Computed values

When I incorporated on the Cl sublattice (site 2 of 3) in rhombohedral NaK4Cl5 in R-3m, rhombohedral (1 in 15) is calculated with PBE, the lattice constant a is 4.448 Å, the lattice constant c is 54.81 Å, the mean distance from the doped site to its 6 nearest neighbours is 3.382 Å and the change in volume per atom is 2.848 %. When GaAl4P3Sb2 in R3m is calculated with SevenNet-0+D3(BJ) (machine-learned potential), the bulk modulus is 66 GPa. When the (111) cubic AlSc3 surface in Pm-3m, cubic (10.1 Å film) is calculated with PBEsol, the calculated band gap is 0.0 eV. We ran HSE06 on Cl incorporated on the S sublattice in a sheet of SnSSe (14.3% Cl) (remark: doubtful) and found that its net spin moment of the cell is 1 μB. When the (10-10) surface of delafossite InCuO2 in R-3m (5.8 Å film) is calculated with PBE+U, the surface energy is 1.3 J/m2. When Ga incorporated on the Si sublattice (site 2 of 3) in trigonal Ge3Si3C2 in P3m1, trigonal (1 in 12) is calculated with LDA, the density of states within about 0.4 eV of the Fermi level is 0.203 states/eV per atom. When the (110) surface of zinc-blende InSb in F-43m (11.7 Å film) is calculated with r2SCAN, the electron affinity is 4.0 eV. Measurements on it find an electron affinity of 4.59 eV (single crystal, (110) face, photoelectric threshold minus gap). When the (10-10) surface of InAl2 in P-3m1 (15.9 Å film) is calculated with PBE, the density of states within about 0.2 eV of the Fermi level is 0.447 states/eV per atom. When a neutral Sb monovacancy in monoclinic In3AsSb2 in Cm, monoclinic (30-atom cell, from the pure elements) is calculated with PBE (remark: doubtful), the formation energy is 2.1 eV. When a (010)-oriented film of CoFeB2 (about 8 Å thick (on the ordered crystal's own axes)) is calculated with PBEsol, the lattice constant a is 3.007 Å, the lattice constant b is 5.191 Å, the mean distance to the nearest neighbour is 1.912 Å and the height between the outermost atoms is 6.725 Å. We ran vdW-DF on monoclinic NbYSe4 in P2/m, monoclinic and found that its density of states within about 0.2 eV of the Fermi level is 0.173 states/eV per atom. When the (001) face-centered cubic La surface (12.8 Å film) is calculated with LDA (remark: doubtful: it includes the strain energy of another functional's geometry), the surface energy is 0.8 J/m2. We ran rSCAN on the (010) orthorhombic Si3CSn2 surface in Imm2, orthorhombic (11.8 Å film) (remark: doubtful: it includes the strain energy of another functional's geometry) and found that its surface energy is 1.2 J/m2. We ran GFN1-xTB (tight binding) on monoclinic SnSi5C6 in Pm, monoclinic and found that its hole mass (harmonic mean over directions) is 0.894 m_e. We ran revPBE+D3(BJ) on monoclinic Ge2Sn3 in C2/m, monoclinic and found that its density of states within about 0.4 eV of the Fermi level is 0.072 states/eV per atom. We ran PBEsol on TiVO4 in Pnc2 and found that its formation energy is -2.8 eV/atom.